Calculated properties

MgCu2O3 in Pmmn by PBEsol -> E_form -1.27 eV per atom
ZrTi₃Si₂Ge₂ in Pm by rMS-RPBEl (remark: doubtful: it includes the strain energy of another functional's geometry) -> E_form -0.71 eV per atom
LiGaSe₂ in P4̄m2 by BEEF-vdW -> E_form -0.92 eV per atom
Ta₃VW₄ in Cmmm by OFR2 (remark: doubtful: it includes the strain energy of another functional's geometry) -> E_form -0.06 eV per atom
MgZr₂N in R3m by HSE06 (remark: doubtful: it includes the strain energy of another functional's geometry) -> E_form -0.94 eV per atom
Ag2GeSiS4 in Fmm2 by LDA (remark: doubtful: it includes the strain energy of another functional's geometry) -> E_form -0.37 eV per atom
Cu₃SeF₂ in Immm by PBEsol -> E_form -0.66 eV per atom
La₃Al in Pm3̄m by PET-OMAD-S (machine-learned potential) -> E_form -0.25 eV per atom
Na₃AgCl₃Br in Pm3̄m by HSE06 -> E_form -1.55 eV per atom
CoFCl in P21/m by HSE06 (remark: doubtful: it includes the strain energy of another functional's geometry) -> E_form -1.89 eV per atom
HfTi2ZrN4 in P3m1 by r2SCAN -> E_form -1.80 eV per atom
MgSnCl₆ in R3̄ by LDA (remark: doubtful: it includes the strain energy of another functional's geometry) -> E_form -1.43 eV per atom